DFT results

[r2SCAN] trigonal CSi3(11-20) surface in P3m1, no. 156, d_slab = 8.5 Å: nearest-neighbor distance averaged over all atoms = 1.977 Å, film thickness measured between the outermost atomic centers = 8.332 Å, separation of the closest pair of atoms = 1.772 Å
[PBEsol] orthorhombic VTaNbC3(010) surface in Imm2, no. 44, d_slab = 6.6 Å: nearest-neighbor distance averaged over all atoms = 2.094 Å, film thickness measured between the outermost atomic centers = 4.507 Å, separation of the closest pair of atoms = 1.969 Å
[PBE] cubic NiSi2(110) surface in Fm-3m, no. 225, d_slab = 5.8 Å: nearest-neighbor distance averaged over all atoms = 2.338 Å, film thickness measured between the outermost atomic centers = 3.976 Å, separation of the closest pair of atoms = 2.312 Å
[PBEsol] CaAlAs in P3m1, (11-20) surface, 5.9 Å film: nearest-neighbor distance averaged over all atoms = 2.636 Å, film thickness measured between the outermost atomic centers = 4.245 Å, separation of the closest pair of atoms = 2.466 Å
[PBEsol] InAs, thin (110)-oriented layer, ca. 9 Å thick, outermost arsenic exchanged for nitrogen: nearest-neighbor distance averaged over all atoms = 2.288 Å, separation of the outermost nuclei along the surface normal = 5.258 Å, shortest interatomic distance between a substituted site and the remainder of the film = 2.118 Å
[PBEsol] CaAgGaSb2 in P3m1, (11-20) surface, 9.1 Å film: nearest-neighbor distance averaged over all atoms = 2.758 Å, film thickness measured between the outermost atomic centers = 7.925 Å, separation of the closest pair of atoms = 2.604 Å
[LDA] orthorhombic MnCoSi(010) surface in Pnma, no. 62, d_slab = 5.3 Å: nearest-neighbor distance averaged over all atoms = 2.269 Å, film thickness measured between the outermost atomic centers = 3.828 Å, separation of the closest pair of atoms = 2.178 Å
[PBEsol] monoclinic Sn7S2Se5(110) surface in C2/m, no. 12, d_slab = 8.1 Å: nearest-neighbor distance averaged over all atoms = 2.677 Å, film thickness measured between the outermost atomic centers = 7.106 Å, separation of the closest pair of atoms = 2.584 Å
[PBE+D3(BJ)] rhombohedral BiSbTe3 in R3m, no. 160, two-dimensional (2D) nanosheet, 3L: nearest-neighbor distance averaged over all atoms = 3.059 Å, separation of the outermost nuclei along the surface normal = 27.65 Å, average interlayer spacing = 10.10 Å
[r2SCAN] trigonal ZrTi2N3(10-10) surface in P-3m1, no. 164, d_slab = 8.0 Å: nearest-neighbor distance averaged over all atoms = 2.031 Å, film thickness measured between the outermost atomic centers = 6.813 Å, separation of the closest pair of atoms = 1.947 Å
[PBE+D3(BJ)] VS2 in P-3m1, sheet, 4 layers: nearest-neighbor distance averaged over all atoms = 2.337 Å, separation of the outermost nuclei along the surface normal = 19.82 Å, average interlayer spacing = 5.617 Å
[PBEsol] HfCoSi in F-43m, (110) surface, 8.1 Å film: nearest-neighbor distance averaged over all atoms = 2.351 Å, film thickness measured between the outermost atomic centers = 6.112 Å, separation of the closest pair of atoms = 2.315 Å
[PBE] monoclinic Be3ZnSTeSe2(010) surface in Cm, no. 8, d_slab = 3.8 Å: nearest-neighbor distance averaged over all atoms = 2.152 Å, film thickness measured between the outermost atomic centers = 3.932 Å, separation of the closest pair of atoms = 1.979 Å
[PBEsol] tetragonal In3As2Sb(100) surface in I-4m2, no. 119, d_slab = 4.4 Å: nearest-neighbor distance averaged over all atoms = 2.624 Å, film thickness measured between the outermost atomic centers = 3.625 Å, separation of the closest pair of atoms = 2.579 Å
[PBE] monoclinic Au9HgSn2(100) surface in C2, no. 5, d_slab = 4.4 Å: nearest-neighbor distance averaged over all atoms = 2.734 Å, film thickness measured between the outermost atomic centers = 3.023 Å, separation of the closest pair of atoms = 2.726 Å
[PBEsol] orthorhombic InS in Pnnm, (001) surface, 7.9 Å film: nearest-neighbor distance averaged over all atoms = 2.530 Å, film thickness measured between the outermost atomic centers = 8.808 Å, separation of the closest pair of atoms = 2.527 Å
[PBEsol] orthorhombic PtSi(010) surface in Pnma, no. 62, d_slab = 3.6 Å: nearest-neighbor distance averaged over all atoms = 2.433 Å, film thickness measured between the outermost atomic centers = 2.660 Å, separation of the closest pair of atoms = 2.433 Å
[PBEsol] hexagonal LiBaBi(11-20) surface in P-6m2, no. 187, d_slab = 7.3 Å: nearest-neighbor distance averaged over all atoms = 2.951 Å, film thickness measured between the outermost atomic centers = 4.852 Å, separation of the closest pair of atoms = 2.676 Å
[PBEsol] GeSe2 in Pa-3, (110) surface, 9.6 Å film: nearest-neighbor distance averaged over all atoms = 2.441 Å, film thickness measured between the outermost atomic centers = 8.612 Å, separation of the closest pair of atoms = 2.351 Å
[LDA] PtZnAl4, thin (100)-oriented layer, ca. 9 Å thick, outermost aluminum exchanged for gallium: nearest-neighbor distance averaged over all atoms = 2.507 Å, separation of the outermost nuclei along the surface normal = 7.317 Å, shortest interatomic distance between a substituted site and the remainder of the film = 2.488 Å
[PBEsol] monoclinic InSn(010) surface in C2/m, no. 12, d_slab = 6.8 Å: nearest-neighbor distance averaged over all atoms = 3.112 Å, film thickness measured between the outermost atomic centers = 4.661 Å, separation of the closest pair of atoms = 3.058 Å
[r2SCAN] orthorhombic MgCd3O4(010) surface in Amm2, no. 38, d_slab = 8.6 Å: nearest-neighbor distance averaged over all atoms = 2.031 Å, film thickness measured between the outermost atomic centers = 7.305 Å, separation of the closest pair of atoms = 1.926 Å
[PBE] K2NiF4-type Ba2RuO4(001) surface, d_slab = 20.4 Å: nearest-neighbor distance averaged over all atoms = 2.239 Å, film thickness measured between the outermost atomic centers = 17.68 Å, separation of the closest pair of atoms = 2.008 Å
[PBEsol] hexagonal W2GeSi(11-20) surface in P-6m2, no. 187, d_slab = 7.8 Å: nearest-neighbor distance averaged over all atoms = 2.488 Å, film thickness measured between the outermost atomic centers = 6.845 Å, separation of the closest pair of atoms = 2.435 Å